Computed values

compound & space group & functional & remark & result \\
\hline
ordered YSc2In0.5Ga0.5C & I4/mmm & vdW-DF2 & doubtful: differences from other cells or methods may come from unequal k-meshes, smearings or other settings & shear modulus (Hill average) 64.84 GPa; Young's modulus (Hill average) 154.5 GPa \\
In2Se5 & I4/m & PET-MAD-S 1.6 (machine-learned potential) & - & shear modulus (Hill average) 15.00 GPa; Young's modulus (Hill average) 36.25 GPa; elastic constant C11 44.37 GPa; elastic constant C12 -3.93 GPa; elastic constant C13 11.73 GPa; elastic constant C33 72.63 GPa \\
copper silicofluoride & P-1 & DFT-PBEsol & - & shear modulus (Hill average) 30.18 GPa; Young's modulus (Hill average) 70.60 GPa; largest spin moment on one atom 0.756 μB; Poisson's ratio (Hill average) 0.170 \\
aluminum orthoarsenate & Cmmm & MACE-MPA-0 (machine-learned potential) & - & shear modulus (Hill average) 135.3 GPa; Young's modulus (Hill average) 332.2 GPa; Poisson's ratio (Hill average) 0.228; longitudinal speed of sound in a polycrystal 8.836 km/s; transverse speed of sound in a polycrystal 5.246 km/s; elastic Debye temperature 821.2 K \\
Mg2NiSi & P63/mmc & PET-OMat-S (machine-learned potential) & - & shear modulus (Hill average) 66.94 GPa; Young's modulus (Hill average) 156.7 GPa; elastic constant C11 212.4 GPa; elastic constant C12 60.17 GPa; elastic constant C13 31.99 GPa; elastic constant C33 99.19 GPa \\
LaCuO3 & Pbcm & DFT-PBEsol & - & shear modulus (Hill average) 53.76 GPa; Young's modulus (Hill average) 141.2 GPa; Poisson's ratio (Hill average) 0.314; longitudinal speed of sound in a polycrystal 5.693 km/s; transverse speed of sound in a polycrystal 2.967 km/s \\
Cr2Rh5 & C2/c & MACE-MPA-0 (machine-learned potential) & - & shear modulus (Hill average) 125.1 GPa; Young's modulus (Hill average) 317.8 GPa; Poisson's ratio (Hill average) 0.270; longitudinal speed of sound in a polycrystal 6.042 km/s; transverse speed of sound in a polycrystal 3.393 km/s; elastic Debye temperature 472.1 K \\
Au7Sb3 & C2/m & PET-OMAD-S (machine-learned potential) & - & shear modulus (Hill average) 14.88 GPa; Young's modulus (Hill average) 42.82 GPa; Poisson's ratio (Hill average) 0.439 \\